Relaxed structures from a DFT study of the reaction O-H* + O-In(OH)2* → (O)2In(OH)* + H2O (condensation; following O-H* + InMe3 → O-InMe2* + CH4 and then O-InMe2* + H2O → O-InMe(OH)* + CH4 and then O-InMe(OH)* + H2O → O-In(OH)2* + CH4; the grafted In is bonded to one O and one OH of the surface) on hydroxylated bixbyite In2O3(111), with 3.4 bridging OH per nm²

They can include metastable forms and reference structures, such as a clean host or a free molecule. Learned potentials proposed many of the starting structures, and made any amorphous part.

A slab (H11In49O79), relaxed in r2SCAN+rVV10 with the first 49 atoms held:
139
Lattice="14.3236 0 0 -7.1618 12.4046 0 0 0 27.5" pbc="T T F"
H 4.276 0.312 6.001
H 11.913 3.546 6
H 5.291 8.563 6
H 0.086 6.326 6.257
H -1.729 9.163 6.256
H 1.632 9.319 6.257
O 4.125 0.157 6.938
O 12.12 3.493 6.937
O 5.232 8.755 6.94
O -0.043 6.332 7.211
O 1.694 9.202 7.21
O -1.659 9.272 7.21
O 3.449 5.996 7.622
O -3.696 6.416 7.621
O 0.241 12.394 7.621
O 8.838 3.029 7.812
O 5.363 3.233 7.812
O 7.277 6.14 7.812
O 10.528 0.13 7.859
O 2.008 3.218 7.858
O 8.942 9.052 7.859
In -1.904 5.331 8.169
In 3.492 8.091 8.17
In -1.595 11.385 8.169
In 3.666 1.933 8.328
In 7.031 1.986 8.265
In 10.812 2.209 8.328
In 9.084 5.096 8.264
In 5.364 5.319 8.264
In 7 8.26 8.328
In -0.003 8.269 8.389
In 1.7 5.216 8.525
In -3.497 8.32 8.525
In 1.79 11.269 8.525
In 0.347 2.245 8.673
In -5.394 10.978 8.673
In 5.04 11.583 8.672
O 1.87 0.644 8.817
O 12.826 1.298 8.816
O 6.782 10.46 8.818
O -0.257 4.351 9.133
O 3.517 10.007 9.134
O -3.268 10.448 9.133
O 5.279 0.783 9.196
O 11.002 4.181 9.196
O 5.198 7.437 9.195
O -1.653 7.294 9.305
O 1.667 7.327 9.305
O -0.021 10.185 9.306
O 7.334 2.219 10.344
O 5.453 4.937 10.331
O 8.729 5.182 10.35
O 10.537 1.835 10.545
O 3.489 2.358 10.513
O 7.447 8.189 10.515
O 1.945 4.888 10.682
O -3.904 8.283 10.701
O 1.957 11.651 10.716
O 0.309 2.034 10.829
O -5.555 11.139 10.831
O 5.247 11.65 10.835
In 2.079 0.871 11.145
In 12.553 1.374 11.101
In 6.875 10.161 11.132
In 5.393 1.303 11.193
In 10.501 4.041 11.219
In 5.562 7.063 11.212
In 0.006 4.151 11.308
In -3.582 10.343 11.323
In 3.572 10.327 11.309
In 7.166 4.109 11.375
In 0.261 10.482 11.44
In 3.814 4.226 11.474
In 1.781 6.927 11.454
In 8.901 6.984 11.486
In -2.066 7.393 11.463
In 8.779 1.177 11.555
O -0.296 6.268 11.764
O 1.857 9.039 11.783
O -1.592 9.545 11.801
O -1.924 3.407 11.935
O 5.157 9.029 11.94
O -3.248 12.382 11.96
O 6.881 0.062 12.101
O 10.821 5.93 12.144
O 3.756 6.422 12.131
O 5.601 3.036 12.389
O 8.9 3.226 12.413
O 7.001 6.013 12.378
O 12.709 0.979 13.191
O 7.189 10.412 13.206
O 1.679 1.005 13.251
O 0.292 3.991 13.464
O 3.314 4.076 13.475
O 9 7.493 13.494
O -3.883 10.196 13.494
O 3.57 10.682 13.499
O 9.097 0.692 13.715
O 1.482 6.995 13.794
O -1.865 7.624 13.794
In 2.09 9.079 13.945
O 0.367 10.262 13.935
In -0.349 6.042 13.952
In -1.796 9.68 13.985
In -1.619 3.072 14.119
In 5.368 9.467 14.131
In -7.122 12.373 14.053
In 7.106 0.078 14.217
In -3.791 12.315 14.171
In 11.086 0.195 14.334
In 3.496 6.068 14.338
In 10.644 6.352 14.349
In 1.87 2.937 14.503
In 8.975 2.926 14.502
In 5.183 3.185 14.458
In 7.281 6.293 14.455
In 8.748 9.329 14.506
O -2.006 5.063 14.769
O 3.78 8.163 14.754
O -1.867 11.613 14.791
O 7.018 2.127 14.886
O 8.953 5.021 14.878
O 5.465 5.246 14.885
O 3.656 1.832 15.036
O 10.94 2.235 14.979
O 6.89 8.296 15.073
O 0.018 1.968 15.299
O 5.571 11.444 15.319
O -5.698 11.358 15.401
O 2.18 4.815 15.689
O -4.083 8.124 15.688
H -0.07 1.717 16.255
H 2.285 4.814 16.645
H -4.178 8.044 16.643
In 7.073 11.245 16.884
H 6.905 8.827 16.981
O -0.058 0.709 17.663
O 7.102 9.443 17.712
H 13.628 0.861 18.366

A slab (H11In49O79), relaxed in r2SCAN+rVV10 with the first 49 atoms held:
139
Lattice="14.3236 0 0 -7.1618 12.4046 0 0 0 27.5" pbc="T T F"
H 4.276 0.312 6.001
H 11.913 3.546 6
H 5.291 8.563 6
H 0.086 6.326 6.257
H -1.729 9.163 6.256
H 1.632 9.319 6.257
O 4.125 0.157 6.938
O 12.12 3.493 6.937
O 5.232 8.755 6.94
O -0.043 6.332 7.211
O 1.694 9.202 7.21
O -1.659 9.272 7.21
O 3.449 5.996 7.622
O -3.696 6.416 7.621
O 0.241 12.394 7.621
O 8.838 3.029 7.812
O 5.363 3.233 7.812
O 7.277 6.14 7.812
O 10.528 0.13 7.859
O 2.008 3.218 7.858
O 8.942 9.052 7.859
In -1.904 5.331 8.169
In 3.492 8.091 8.17
In -1.595 11.385 8.169
In 3.666 1.933 8.328
In 7.031 1.986 8.265
In 10.812 2.209 8.328
In 9.084 5.096 8.264
In 5.364 5.319 8.264
In 7 8.26 8.328
In -0.003 8.269 8.389
In 1.7 5.216 8.525
In -3.497 8.32 8.525
In 1.79 11.269 8.525
In 0.347 2.245 8.673
In -5.394 10.978 8.673
In 5.04 11.583 8.672
O 1.87 0.644 8.817
O 12.826 1.298 8.816
O 6.782 10.46 8.818
O -0.257 4.351 9.133
O 3.517 10.007 9.134
O -3.268 10.448 9.133
O 5.279 0.783 9.196
O 11.002 4.181 9.196
O 5.198 7.437 9.195
O -1.653 7.294 9.305
O 1.667 7.327 9.305
O -0.021 10.185 9.306
O 7.329 2.251 10.331
O 5.457 4.943 10.332
O 8.724 5.223 10.337
O 10.56 1.846 10.531
O 3.479 2.344 10.534
O 7.449 8.201 10.516
O 1.939 4.878 10.69
O -3.91 8.288 10.712
O 1.94 11.659 10.675
O -5.54 11.141 10.84
O 5.251 11.647 10.838
O 0.298 2.008 10.861
In 6.883 10.179 11.122
In 2.059 0.865 11.189
In 5.445 1.305 11.195
In 12.537 1.333 11.197
In 10.513 4.055 11.214
In 5.558 7.056 11.199
In 0.002 4.126 11.317
In -3.568 10.346 11.307
In 3.541 10.343 11.282
In 7.175 4.142 11.377
In 8.779 1.204 11.487
In 3.818 4.216 11.47
In 1.777 6.921 11.45
In 8.892 6.998 11.491
In -2.06 7.396 11.465
In 0.258 10.501 11.457
O -0.304 6.238 11.774
O 1.861 9.017 11.754
O -1.611 9.54 11.782
O 5.154 9.028 11.879
O -3.229 12.398 11.918
O -1.93 3.382 11.966
O 6.893 0.067 12.15
O 3.757 6.414 12.127
O 10.808 5.953 12.162
O 5.612 3.056 12.38
O 8.901 3.333 12.387
O 6.987 6.046 12.405
O 7.191 10.402 13.209
O 12.693 0.912 13.334
O 1.691 0.885 13.381
O 3.535 10.672 13.422
O 9.189 0.842 13.487
O 0.293 3.927 13.488
O 3.343 4.069 13.48
O 8.938 7.514 13.521
O -3.844 10.283 13.524
O 1.485 6.973 13.804
O -1.859 7.623 13.797
O 0.369 10.203 13.799
In 2.096 9.081 13.936
In -0.344 6.012 13.953
In 5.299 9.472 13.983
In -1.745 9.69 13.97
In 3.614 0.006 14.062
In -1.652 3.015 14.138
In 7.383 0.01 14.342
In 3.492 6.055 14.323
In 7.164 12.295 14.275
In 10.657 6.341 14.353
In 8.811 9.365 14.448
In 10.897 0.122 14.52
In 1.909 2.911 14.487
In 9.014 2.94 14.462
In 5.279 3.198 14.457
In 7.294 6.315 14.486
O 3.799 8.146 14.727
O -1.995 5.038 14.766
O -1.729 11.624 14.785
O 7.087 2.138 14.884
O 8.967 5.055 14.892
O 5.488 5.28 14.91
O 3.73 1.861 15.037
O 10.93 2.242 15.065
O 6.855 8.43 15.231
O 0.056 1.931 15.406
O 5.454 11.264 15.374
O 2.19 4.778 15.7
O -4.075 8.101 15.666
O -5.998 11.055 15.687
O 1.951 11.864 15.697
H -0.053 1.916 16.364
H 2.341 4.761 16.649
H -3.993 8.085 16.624
In 6.725 10.122 16.627
H 1.902 11.968 16.651
O 6.469 9.799 18.562
H 5.906 9.033 18.709

A slab (H11In49O79), relaxed in r2SCAN+rVV10 with the first 49 atoms held:
139
Lattice="14.3236 0 0 -7.1618 12.4046 0 0 0 27.5" pbc="T T F"
H 4.276 0.312 6.001
H 11.913 3.546 6
H 5.291 8.563 6
H 0.086 6.326 6.257
H -1.729 9.163 6.256
H 1.632 9.319 6.257
O 4.125 0.157 6.938
O 12.12 3.493 6.937
O 5.232 8.755 6.94
O -0.043 6.332 7.211
O 1.694 9.202 7.21
O -1.659 9.272 7.21
O 3.449 5.996 7.622
O -3.696 6.416 7.621
O 0.241 12.394 7.621
O 8.838 3.029 7.812
O 5.363 3.233 7.812
O 7.277 6.14 7.812
O 10.528 0.13 7.859
O 2.008 3.218 7.858
O 8.942 9.052 7.859
In -1.904 5.331 8.169
In 3.492 8.091 8.17
In -1.595 11.385 8.169
In 3.666 1.933 8.328
In 7.031 1.986 8.265
In 10.812 2.209 8.328
In 9.084 5.096 8.264
In 5.364 5.319 8.264
In 7 8.26 8.328
In -0.003 8.269 8.389
In 1.7 5.216 8.525
In -3.497 8.32 8.525
In 1.79 11.269 8.525
In 0.347 2.245 8.673
In -5.394 10.978 8.673
In 5.04 11.583 8.672
O 1.87 0.644 8.817
O 12.826 1.298 8.816
O 6.782 10.46 8.818
O -0.257 4.351 9.133
O 3.517 10.007 9.134
O -3.268 10.448 9.133
O 5.279 0.783 9.196
O 11.002 4.181 9.196
O 5.198 7.437 9.195
O -1.653 7.294 9.305
O 1.667 7.327 9.305
O -0.021 10.185 9.306
O 7.324 2.22 10.343
O 5.436 4.942 10.332
O 8.722 5.184 10.343
O 10.523 1.84 10.543
O 3.487 2.36 10.512
O 7.446 8.193 10.515
O 1.942 4.887 10.685
O -3.901 8.275 10.695
O 1.962 11.652 10.724
O 0.304 2.028 10.831
O -5.55 11.143 10.83
O 5.258 11.644 10.833
In 2.077 0.876 11.137
In 12.536 1.372 11.105
In 6.885 10.161 11.139
In 5.396 1.311 11.189
In 10.497 4.035 11.216
In 5.553 7.076 11.217
In 0.01 4.146 11.308
In -3.579 10.336 11.316
In 3.583 10.339 11.331
In 7.148 4.118 11.36
In 0.269 10.48 11.444
In 3.804 4.225 11.488
In 1.781 6.929 11.454
In 8.901 6.979 11.474
In -2.062 7.386 11.463
In 8.773 1.179 11.56
O -0.287 6.259 11.775
O 1.871 9.038 11.786
O -1.585 9.542 11.788
O -1.916 3.416 11.914
O 5.177 9.045 11.971
O -3.249 12.388 11.955
O 6.875 0.063 12.1
O 10.826 5.919 12.136
O 3.751 6.422 12.137
O 5.582 3.045 12.39
O 8.87 3.239 12.39
O 6.992 6.018 12.373
O 12.622 0.967 13.18
O 7.257 10.421 13.219
O 1.671 1.015 13.252
O 0.287 3.964 13.489
O 3.276 4.065 13.489
O 9.021 7.478 13.476
O -3.873 10.184 13.471
O 3.565 10.686 13.531
O 9.069 0.708 13.73
O 1.484 6.996 13.808
O -1.862 7.621 13.78
O 0.368 10.256 13.922
In -0.343 6.041 13.964
In 2.104 9.085 13.951
In -1.79 9.674 13.97
In -7.144 12.382 13.996
In -1.619 3.064 14.097
In -3.747 12.333 14.133
In 7.103 0.079 14.218
In 5.385 9.488 14.175
In 3.477 6.065 14.342
In 10.649 6.335 14.335
In 11.014 0.214 14.433
In 7.256 6.312 14.45
In 1.823 2.901 14.534
In 8.896 2.983 14.473
In 5.145 3.197 14.458
In 8.759 9.302 14.475
O -1.993 5.073 14.779
O 3.79 8.159 14.767
O -1.858 11.606 14.793
O 6.974 2.139 14.882
O 10.866 2.398 14.87
O 8.918 5.059 14.895
O 5.441 5.254 14.888
O 6.919 8.312 15.047
O 3.63 1.832 15.057
O 5.63 11.478 15.243
O -5.477 11.414 15.344
O -0.162 1.814 15.376
O 2.135 4.785 15.701
O -4.067 8.128 15.677
H -5.597 11.597 16.293
H 10.95 1.593 16.559
H -4.134 8.033 16.632
H 2.217 4.792 16.658
In 13.229 0.501 16.754
O 11.173 0.668 16.784
O -6.766 12.298 17.944
H 7.278 11.668 18.615
